Simulation summary

| Crystal | Space group | Case | Method | Remark | Result |
|---|---|---|---|---|---|
| Zn/Ti co-doped rocksalt Al0.67Sc0.33N with 4.17% Zn and 4.17% Ti on the cation sites | - | stress-free, Al28Sc16Ti2Zn2N48 SQS supercell, one configuration | r²SCAN | not checked against measurements | lattice constant a 4.238 Å |
| B20 cobalt monosilicide | P213 | (001)-oriented single crystal, current in the (001) plane at 90° to [100], completely diffuse boundary scattering at the surfaces | r2SCAN + a Boltzmann size-effect model | not checked against measurements; its bulk resistivity comes from a calculation that missed its lab check; leaves out conduction by topological surface states | square-wire resistivity at 295 K (5 nm wide) 361 μΩ cm; square-wire resistivity at 295 K (10 nm wide) 234 μΩ cm; square-wire resistivity at 295 K (20 nm wide) 160 μΩ cm |
| gaseous YCl3(C2H4)⁻ | - | doublet, anion of: trichloro(ethylene)yttrium | ωB97X-D3(BJ) | - | Hirshfeld charge on the Y atom 0.50 e; least positive Hirshfeld charge on one Cl atom -0.41 e; most positive Hirshfeld charge on one Cl atom -0.39 e; Hirshfeld charge on the ethylene ligand -0.31 e; Hirshfeld spin population on the Y atom 0.24; lowest Hirshfeld spin population on one Cl atom 0.01 |
| O vacancy with 2 added F atoms near the amorphous Al2O3/amorphous InGaZnO4 interface | - | 2.0 Å from interface 2 on the amorphous Al2O3 side | HSE06 | one site in one model | net spin moment (charge state 0) 0.00 μB |
| freestanding (101)-oriented ZrO2 thin film 8 cation layers thick, cut from the ferroelectric orthorhombic Pca2_1 phase | - | polar axis ∥ c, 3 O_ads (peroxide)/37 Å² on each face | r2SCAN+rVV10 | not checked against measurements; the k-mesh can miss a band edge | ionisation energy (polarization's positive face) 5.30 eV; ionisation energy (polarization's negative face) 7.25 eV; electron affinity (polarization's positive face) 3.58 eV; electron affinity (polarization's negative face) 5.53 eV; calculated band gap (counting any surface states) 1.72 eV |
| aluminum nitride (AlN) | - | molybdenum interstitial (Mo_i) | r2SCAN with HSE06 band edges | a lower state may be missing; less sure for a partly filled d or f shell; a charge may not be stable; an unsure finite-size correction; the host's gap may be too narrow; the guest may have taken a host atom's site | transition level above valence band (+5/+4) 0.10 eV; transition level below conduction band (+5/+4) 5.50 eV |
| In-Ga-Zn oxide (amorphous, 1:1:2 metal atomic ratio) | - | O atom (bonded to 1 In, 1 Ga and 2 Zn; 3.20 Å from the defect) at an O vacancy holding one H (charge +1; as H on metal; the missing O was bonded to 1 In, 1 Ga and 2 Zn; nearest metals In at 2.0 Å, Zn at 2.3 Å, Zn at 2.4 Å, Ga at 2.7 Å and Zn at 3.5 Å) | r²SCAN | not checked against measurements; a learned potential made the glass; includes a lasting rearrangement of the glass; without the cell's charged background, about 0.2 eV higher per unit of positive charge; with the core hole its sign may differ | initial-state O 1s binding-energy shift (relative to its element's mean in the defect-free film) 0.10 eV; initial-state O 1s binding-energy shift (relative to the same atom without the defect) -0.03 eV |
| amorphous SiO2 with 4.1 OH per nm² | - | reaction O-[C5H15N2Si]* + Hf(NMe2)4 → O-Hf(NMe2)3* + [C5H15N2Si]NMe2 (Hf(NMe2)4 = tetrakis(dimethylamido)hafnium) at a full inhibitor layer of tris(dimethylamino)(methyl)silane (bound by SiMe(NMe2)3 + H* → SiC5H15N2* + C2H7N; 1.4 per nm²), less one molecule per cell,, 1.45 nm² cell | rev-vdW-DF2//r2SCAN+rVV10 | not checked against measurements; one patch of a glass that a learned potential made; the slab has a lower form | transition-state energy (relative to the separated reactants) 0.74 eV; activation barrier (from the adsorbed state) 1.87 eV; reaction energy (from the separated reactants to the adsorbed products) -0.04 eV; reaction energy (from the separated reactants to the separated products) -0.10 eV |
| BaGe | Cmcm | r2SCAN structure, axes c < a < b | HSE06 + Boltzmann transport with a constant relaxation time | the same calculation in r2SCAN missed its lab check on Hall coefficients for a constant mean free path; the mean Hall coefficient's sign depends on the scattering that is assumed; so anisotropic that a polycrystal's value can lie far from the mean | ordinary weak-field Hall coefficient at 295 K (negative if electron-like) (field along a) 2.32 ×10⁻¹⁰ m³/C; ordinary weak-field Hall coefficient at 295 K (negative if electron-like) (field along b) 44.9 ×10⁻¹⁰ m³/C; ordinary weak-field Hall coefficient at 295 K (negative if electron-like) (field along c) -31.5 ×10⁻¹⁰ m³/C; ordinary weak-field Hall coefficient at 295 K (negative if electron-like) (averaged over directions) 5.26 ×10⁻¹⁰ m³/C |
| gas-phase reaction Ir(allyl)(chd) + NH3 → Ir(NH2)(chd) + propene | - | chd: 1,3-cyclohexadiene | r2SCAN-D4//PBE0-D3(BJ) | not checked against measurements; the barrier from the reactants' complex may be much higher | activation enthalpy at 298 K (one step, from separated reactants) 43.2 kJ/mol |
| amorphous InZnO_x (In/Zn = 1/3) | - | Zn atom (bonded to 4 O at 1.93 to 2.07 Å), quenched structure 1, no defects | r2SCAN with semicore states | such values missed their lab check; a learned potential made the glass | quadrupole coupling C_Q of ⁶⁷Zn 12.7 MHz |
| gas-phase reaction WCl6 + SiH4 → WHCl5 + SiH3Cl | - | - | PBE0-D3(BJ) | not checked against measurements | reaction enthalpy at 298 K -1.6 kJ/mol; reaction entropy at 298 K and 1 bar 49 J/(mol K) |
| gas-phase reaction MoOF4 + Si(OH)2(OSiH3)2 → Mo(OSi(OH)(OSiH3)2)(OH)F4 | - | second reactant: a molecular model of a geminal silanol; surface modeled: silica | ωB97X-D3(BJ) | - | Hirshfeld charge on the Mo in the product 1.10 e |
| aqueous wet-etch step in which HF breaks the Ge-H bond of Ge(GeH3)2(OH)-H (a cluster model for germanium) | - | adduct-free direct pathway, 1 M etchant, 3 added explicit waters | LC-ωPBE-D3(BJ)/SMD//B3LYP-D4 | this method missed its lab check; ωB97M-V's barriers for Ge and SiGe are far above those from measured etch rates | Gibbs energy barrier at 25 °C (largest rise from the reactants or any minimum reached first) 130.6 kJ/mol; log10 of the Eyring rate per bond in s⁻¹ (25 °C, 1 mol/L of etchant) -10.1 |
| trimethylaluminium on clean TiN(100) | - | 0.86 intact molecules per nm² | rev-vdW-DF2 | - | shortest bond from adsorbate Al to surface N 1.96 Å |
| Ir80N20 as a non-crystalline solid | - | generated by melt quenching | PBEsol | some light atoms bonded to each other; a learned potential made the glass | shortest distance from N to the nearest N 1.14 Å; shortest distance from N to the nearest Ir 1.77 Å; shortest distance from Ir to the nearest Ir 2.39 Å |
| orthorhombic CaLiGe2 | Pnma | r2SCAN-relaxed structure, b < a < c | PBEsol | - | mean Fermi velocity 4.49 ×10⁵ m/s |
| bare Ru(0001) | - | Hf atom (in C13H17HfO; bonded to O and 10 C, and to 2 Ru of the surface) of reacted Hf(MeCp)2Me(OMe) (split into C13H17HfO (on Ru) and CH3 (on Ru)), coverage 0.63 per nm² | PBEsol ΔSCF on r2SCAN+rVV10 geometries | its lab check passed, but had no case like this; its calibration, in a metal, may not carry over; other products may be lower; less sure for a transition metal in a compound | core-level Hf 4f7/2 binding energy (from the Fermi level, calibrated to one measured line) 15.57 eV |
| amorphous GaZnO_x (Ga/Zn = 5/1) | - | O vacancy holding one H (charge 0; as H on metal; the missing O was bonded to 2 Ga and 1 Zn; nearest metals Ga at 1.8 Å, Ga at 2.0 Å, Zn at 2.4 Å, Ga at 3.1 Å and Ga at 3.1 Å) | HSE06 on r2SCAN geometries | not checked against measurements; a learned potential made the glass; this form is never the stable one in HSE06 | standard deviation of the whole ESR pattern from In, Ga and H hyperfine splittings 44.5 mT; standard deviation of the whole ESR pattern from In, Ga and H hyperfine splittings (without the nucleus that adds most) 21.4 mT; participation ratio of the spin (as a share of a cell of about 170 atoms) 0.042 |
| ZrGa | I41/amd | r2SCAN structure | HSE06 + Boltzmann transport with a constant relaxation time | the same calculation in r2SCAN missed its lab check on Hall coefficients for a constant mean free path; the mean Hall coefficient's sign depends on the scattering that is assumed; so anisotropic that a polycrystal's value can lie far from the mean | ordinary weak-field Hall coefficient at 295 K (negative if electron-like) (field along a) 1.02 ×10⁻¹⁰ m³/C; ordinary weak-field Hall coefficient at 295 K (negative if electron-like) (field along c) 0.815 ×10⁻¹⁰ m³/C; ordinary weak-field Hall coefficient at 295 K (negative if electron-like) (averaged over directions) 0.951 ×10⁻¹⁰ m³/C |
| gas-phase dissociative electron attachment e⁻ + AlMe2(hfac) → AlMe(hfac) + CH3⁻ | - | hfac: hexafluoroacetylacetonato | ωB97M-V//ωB97X-D3(BJ) | not checked against measurements | thermochemical threshold energy at 0 K 2.56 eV |
| amorphous InGaO_x (In/Ga = 3/1) | - | In atom (bonded to 5 O; 3.16 Å from the defect) at an O vacancy holding two H (charge +2; as one H on metal and a hydroxyl; the missing O was bonded to 3 In; nearest metals In at 1.8 Å, In at 2.2 Å, In at 2.3 Å, In at 3.7 Å and In at 3.7 Å) | r²SCAN | such values missed their lab check, which had only other elements; a learned potential made the glass | quadrupole coupling C_Q of ¹¹⁵In -418 MHz; field-gradient asymmetry η 0.57 |
| bulk crystalline NiCl2 | R-3m | etch reaction NiCl2(s) + 2 H(Me2amd)(g) → Ni(Me2amd)2(g) + 2 HCl(g) (Me2amd = N,N'-dimethylacetamidinate) | r2SCAN+rVV10 | - | overall reaction energy per atom removed 2.93 eV |
| disordered RuO2 layer on Ru(0001), with 3.8 OH per nm² (a model of ruthenium's native oxide) | - | reaction BuPO3H2 → O2P(OH)Bu* + H* (by O-H scission; BuPO3H2 = butylphosphonic acid), 1.57 nm² cell, gas at 10 Pa | transition-state theory on optB88-vdW//r2SCAN+rVV10 | r2SCAN+rVV10 missed its lab check on sticking probabilities; a lower path may exist; a lower, reacted state exists; a structure isn't fully relaxed; its electronic state is in doubt; one patch of a glass that a learned potential made | log10 of the rate constant of the reaction from the adsorbed state in s⁻¹ (250 °C) 10.0 |
| electron-attachment-induced cleavage of vapor-phase TiI3 into neutral TiI2 and the atomic iodine anion | - | - | B2GP-PLYP-D3(BJ)//ωB97X-D3(BJ) | not checked against measurements | thermochemical threshold energy at 0 K 0.13 eV |
| ThSi2-type yttrium disilicide | I41/amd | structure optimized with r2SCAN | LAK | - | mean Fermi velocity 7.79 ×10⁵ m/s |
| the gas-phase dissociative electron attachment e⁻ + GaCl3(CO) → GaCl2(CO) + Cl⁻ | - | - | CCSD(T)//ωB97X-D3(BJ) | not checked against measurements | thermochemical threshold energy at 0 K 0.80 eV |
| β-silicon nitride | - | yttrium-for-silicon substitution (YSi), charge -2, spin 1/2, about Cs symmetry, nucleus: Si with 4 N at 1.72 to 1.73 Å, 7.39 Å from the atom with the most spin | DD-PBE0 on HSE06 geometries | this charge is never the stable one | net spin on the atom (in its Voronoi cell) 0.003 electrons |
| amorphous In-Ga-Zn oxide (In:Ga:Zn = 5:1:6) | - | O atom (neighbours In at 2.14 Å (which has 6 O), In at 2.20 Å (5 O), In at 2.21 Å (6 O)), defect-free, quenched sample 2, 1 eV broadening, energy scale calibrated to ZnO's measured peak | LAK with a full core hole on r2SCAN geometries | not checked against measurements; a learned potential made the glass | peak cross-section of the O K-edge absorption (1st of 2 peaks) 0.99 Mb; peak cross-section of the O K-edge absorption (2nd of 2 peaks) 0.96 Mb |
| gas-phase insertion reaction of SiCl2 with MoO2I2 giving MoO2(SiCl2I)I | - | - | ωB97X-D3(BJ) | - | transition-state entropy at 298 K and 1 bar (relative to the separated reactants, singlet path, step 2 of 2) -187.7 J/(mol K); zero-point contribution to the transition-state enthalpy (relative to the separated reactants, singlet path, step 2 of 2) 4.5 kJ/mol |
| Mo(110), with half a layer of O in threefold hollows (2×1) | - | Ti atom (in Cl2Ti; bonded to 2 Cl, and to 2 O and Mo of the surface) of reacted TiCl4 (split into Cl2Ti (on Mo and O) and 2 × Cl (on Mo)), coverage 0.89 per nm² | PBEsol ΔSCF on r2SCAN+rVV10 geometries | not checked against measurements; other products may be lower; less sure for a transition metal in a compound | core-level Ti 2p3/2 binding-energy shift (relative to Ti bonded to 4 Cl in gaseous TiCl4, after adding the adsorbate-free surface's work function) -3.96 eV |
| 4H-silicon carbide | P63mc | platinum interstitial (Pt_i), most stable configuration of each charge state | HSE06 | not checked against measurements | transition level above valence band (+2/+1) 0.71 eV; pressure coefficient of the transition level's height above the valence band (+2/+1) 1 meV/GPa; pressure coefficient of the transition level's depth below the conduction band (+2/+1) 1 meV/GPa |